Q: What does HSE06 ΔSCF on r2SCAN+rVV10 geometries give for a surface N atom (bonded to 3 Ga, and to C of the adsorbate; 0.1 Å below the adsorbate-free surface's top heavy atom) beside intact adsorbed W(CO)6 on pristine GaN(10-10) (adsorbate coverage of 1.01 per nm²) (remark: its lab check passed, but had no case like this; at best metastable, as a reacted form is lower)?
A: The core-level N 1s binding energy (from the vacuum level of the adsorbate-free surface, calibrated to one measured line) is 402.91 eV and the core-level N 1s binding-energy shift (relative to the substrate's own line) is 1.12 eV.

Q: What does ωB97M-V/C-PCM//B3LYP-D4 give for the aqueous cleavage of the Si-Ge bond of SiH(GeH3)2-GeH3 (a cluster model of SiGe) by HF with H3O⁺ (3 further explicit waters, etchant at 1 mol/L, its parts already together, direct path with no adduct) (remark: this method missed its lab check; a lower path may exist; ωB97M-V's barriers for Ge and SiGe are far above those from measured etch rates)?
A: The Gibbs energy barrier at 25 °C (largest rise from the reactants or any minimum reached first) is 167.8 kJ/mol and the log10 of the Eyring rate per bond in s⁻¹ (25 °C, 1 mol/L of preassociated etchant) is -16.6.

Q: What does PBEsol on r2SCAN+rVV10 geometries give for a tetragonal P4mm PbZr0.5Ti0.5O3(001) ferroelectric capacitor with Au(001) electrodes under short-circuit boundary conditions (16 cation planes thick, ending in (Zr,Ti)O2 below and PbO above, ordered alloy, fcc Au strained to fit the film, abrupt single-domain model, at the top electrode) (remark: the same calculation in r2SCAN+rVV10 missed its lab check; sensitive to the k-mesh; includes any change in the interface's bonding)?
A: The change in the electron barrier on polarization switching (pointing away from the electrode minus toward it) is 1.33 eV.

Task: estimate the DD-PBE0 on HSE06 geometries result for a complex of substitutional Se and an O interstitial (Se_Si–O_i) in Si-I (charge +1, spin 1/2, about Cs symmetry, nucleus: Se with 4 Si at 2.43 to 2.59 Å, part of the defect, 2.59 Å from the atom with the most spin) (remark: probably depends on the cell's size; the isotropic part lacks core polarization).
Answer: isotropic ⁷⁷Se hyperfine coupling a 1392 MHz and axial ⁷⁷Se hyperfine coupling b (A∥ = a + 2b) -7.00 MHz

Q: What does r2SCAN on r2SCAN+rVV10 geometries give for a surface O atom (bonded to Al, and to W of the adsorbate; 0.5 Å above the adsorbate-free surface's top heavy atom) beside the adsorbed product of the step WF5* → WF4* + F* (earlier: WF6 dissociates at its bond to F) on bare alpha-Al2O3 (0001) (adsorbate coverage of 0.73 per nm²) (remark: the product may have lower forms)?
A: The Bader charge of O (ground state) is -0.98 e.

Task: estimate the r2SCAN result for an O atom (bonded to 3 Ga; 2.49 Å from the defect) at an O vacancy holding two H (charge 0; as two H on metals; the missing O was bonded to 3 Ga; nearest metals Ga at 1.7 Å, Ga at 1.9 Å, Ga at 2.0 Å, Ga at 3.2 Å and Zn at 3.2 Å) in amorphous GaZnO_x (Ga/Zn = 5/1) (remark: such values missed their lab check; a learned potential made the glass; includes a lasting rearrangement of the glass).
Answer: quadrupole coupling C_Q of ¹⁷O 5.51 MHz and field-gradient asymmetry η 0.53

Task: estimate the HSE06 on r2SCAN+rVV10 geometries result for non-polar orthorhombic (Pbcn) HfO2 with uncompensated vacancies on 1.56% of the O sites (clamped to the polar phase's (001) plane at 0% biaxial strain, in its own lowest orientation, Hf32O63 cell) (remark: not checked against measurements).
Answer: highest filled level relative to the polar Pca21 film's (aligned at the anions) 0.08 eV and lowest empty level relative to the polar Pca21 film's (aligned at the anions) 0.11 eV

Task: estimate the HSE06 on r2SCAN+rVV10 geometries result for antipolar orthorhombic Pbca ZrO2 with a cerium cation fraction of 12.5% (film constrained in plane to the (111) net of the polar phase, biaxially strained by -2%, own lowest-energy orientation, alloy modeled by one Zr28Ce4O64 SQS) (remark: not checked against measurements).
Answer: highest filled level relative to the polar Pca21 film's (aligned at the anions) -0.12 eV and lowest empty level relative to the polar Pca21 film's (aligned at the anions) -0.02 eV